## monoclinic CoZr₂Se₄ [C2/m, no. 12]
r²SCAN, from the Fermi surface results
average plasma frequency ωp: 2.62 eV

## tetragonal MoB (molybdenum monoboride) [I4₁/amd, no. 141]
r²SCAN, from the Fermi surface results
average plasma frequency ωp: 5.56 eV

## orthorhombic YMg₂In₃ [Immm, no. 71]
r²SCAN, from the Fermi surface results
average plasma frequency ωp: 3.31 eV

## tetragonal YCo₂B₂C [I4/mmm, no. 139]
r²SCAN, from the Fermi surface results
average plasma frequency ωp: 3.19 eV

## tetragonal Ta₅Ga₂As [I4/mcm, no. 140]
r²SCAN+rVV10, from the Fermi surface results
average plasma frequency ωp: 2.65 eV

## tetragonal Ba₂NbS₄ [I4/mmm, no. 139]
r²SCAN, from the Fermi surface results
average plasma frequency ωp: 2.44 eV

## B19 WIr
r²SCAN, from the Fermi surface results
average plasma frequency ωp: 6.58 eV

## B2 HfRu [Pm-3m]
r²SCAN, from the Fermi surface results
average plasma frequency ωp: 4.26 eV

## rhombohedral Li₃Al₂ [R3̄m, no. 166]
r²SCAN, from the Fermi surface results
average plasma frequency ωp: 5.37 eV

## triclinic Ba₃Pb₂BiO₉ [P1̄, no. 2]
r²SCAN, from the Fermi surface results
average plasma frequency ωp: 2.85 eV

## MgB [R-3m]
r²SCAN, from the Fermi surface results
average plasma frequency ωp: 5.76 eV

## trigonal LiSb₄Te₇ [P3̄m1, no. 164]
r²SCAN+rVV10, from the Fermi surface results
average plasma frequency ωp: 1.70 eV

## orthorhombic W₂Si [Fddd, no. 70]
r²SCAN, from the Fermi surface results
average plasma frequency ωp: 3.32 eV

## orthorhombic ZrMoAl [Amm2, no. 38]
r²SCAN, from the Fermi surface results
average plasma frequency ωp: 2.30 eV

## cubic Sc₃AlN [Pm3̄m, no. 221]
r²SCAN, from the Fermi surface results
average plasma frequency ωp: 3.09 eV

## Heusler Pd2ZrAl [Fm-3m]
r²SCAN, from the Fermi surface results
average plasma frequency ωp: 4.69 eV

## tetragonal TaNb₂B₂ [P4/mbm, no. 127]
r²SCAN, from the Fermi surface results
average plasma frequency ωp: 4.61 eV

## hexagonal Ta₂SiC [P6₃/mmc, no. 194]
r²SCAN, from the Fermi surface results
average plasma frequency ωp: 4.58 eV

## cubic Hf₄BN₃ [Pm3̄m, no. 221]
r²SCAN, from the Fermi surface results
average plasma frequency ωp: 5.72 eV

## tetragonal Ta₅Ge₃ [I4/mcm, no. 140]
r²SCAN, from the Fermi surface results
average plasma frequency ωp: 3.94 eV

## orthorhombic SrIrGa₄ [Pmma, no. 51]
r²SCAN, from the Fermi surface results
average plasma frequency ωp: 3.80 eV

## cubic ZnAl₃ [Pm3̄m, no. 221]
r²SCAN, from the Fermi surface results
average plasma frequency ωp: 12.17 eV

## cubic ordered In₀.₇₅Ga₀.₂₅Bi [P4̄3m, no. 215]
r²SCAN+rVV10, from the Fermi surface results
average plasma frequency ωp: 3.45 eV

## monoclinic NbTe₃ [P2₁/m, no. 11]
r²SCAN, from the Fermi surface results
average plasma frequency ωp: 3.90 eV

## hexagonal Li₂Ca₃N₆ [P6₃/mcm, no. 193]
r²SCAN, from the Fermi surface results
average plasma frequency ωp: 2.67 eV

## tetragonal Hf₂GeAs₃ [P4̄m2, no. 115]
r²SCAN, from the Fermi surface results
average plasma frequency ωp: 4.02 eV

## Zr5Ge4 [P41212]
r²SCAN, from the Fermi surface results
average plasma frequency ωp: 2.00 eV

## tetragonal CaMg₂Au₄ [I4/mmm, no. 139]
r²SCAN, from the Fermi surface results
average plasma frequency ωp: 5.44 eV

## monoclinic Ti₄V₃ [P2₁/m, no. 11]
r²SCAN, from the Fermi surface results
average plasma frequency ωp: 2.30 eV

## KBaZn4As4 [P4/mmm]
r²SCAN+rVV10, from the Fermi surface results
average plasma frequency ωp: 2.63 eV

## trigonal Hf₂O [P3̄1m, no. 162]
r²SCAN, from the Fermi surface results
average plasma frequency ωp: 2.63 eV

## tetragonal Y₂CoIn₈ [P4/mmm, no. 123]
r²SCAN, from the Fermi surface results
average plasma frequency ωp: 3.99 eV